Calculated properties

Task: estimate the r2SCAN+rVV10 with HSE06 band edges result for Pnma BaCO3(101) on P-1 HfZrO4(001) [baddeleyite (001)].
Answer: VBO (BaCO₃ relative to HfZrO₄) -0.652 eV and CBO (BaCO₃ relative to HfZrO₄) 0.245 eV